Q: What does DD-r²SCAN give for a hafnium vacancy in monoclinic HfO2 in No. 14 (total magnetization (μB): 0 for q = 0, 1 for q = -1)?
A: The generalized coordinate change ΔQ, charge states 0/-1 is 5.40 amu^½ Å and the largest atom displacement on changing charge state, 0/-1 is 0.80 Å.

Task: estimate the HSE06 result for bismuth replacing silicon in β-Si3N4 (total magnetization (μB): 0 for q = +1, 1 for q = 0) (remark: one charge is never the lowest (negative U)).
Answer: generalized coordinate change ΔQ, charge states +1/0 1.28 amu^½ Å and largest atom displacement on changing charge state, +1/0 0.13 Å

Q: What does HISS give for carbon at an interstitial site in α-quartz SiO2 (total magnetization (μB): 1 for q = +1, 0 for q = 0) (remark: one charge is never the lowest (negative U); the same atoms are lower as another defect)?
A: The generalized coordinate change ΔQ, charge states +1/0 is 1.62 amu^½ Å and the largest atom displacement on changing charge state, +1/0 is 0.12 Å.

Q: What does HSE06 give for Sc on Si's site in diamond cubic Si in Fd-3m (net spin 1 μB at charge 0 and 0 μB at charge -1)?
A: The generalized coordinate change ΔQ, charge states 0/-1 is 3.70 amu^½ Å and the largest atom displacement on changing charge state, 0/-1 is 0.43 Å.

Task: estimate the HISS result for arsenic replacing oxygen in beta-Ga2O3 (O site with 3 Ga ligands, mean bond length 1.87 Å, net spin moment 1 μB when the charge is +2 and 0 μB when it is +1, metastable geometry at charge +2) (remark: one charge is never the lowest (negative U)).
Answer: generalized coordinate change ΔQ, charge states +2/+1 2.97 amu^½ Å and largest atom displacement on changing charge state, +2/+1 0.15 Å

Task: estimate the HISS result for interstitial Co in 4H-SiC in P63mc (net spin 2 μB at charge +1 and 1 μB at charge 0, in a metastable form at charge 0) (remark: one charge is never the lowest (negative U)).
Answer: generalized coordinate change ΔQ, charge states +1/0 5.81 amu^½ Å and largest atom displacement on changing charge state, +1/0 0.72 Å